Computed values

| formula | symmetry | case | theory | computed minimum direct band gap [eV] |
|---|---|---|---|---|
| RbCa2Cl5 | Immm | +2.4% shear strain between [010] and [100] | LDA | 4.591 |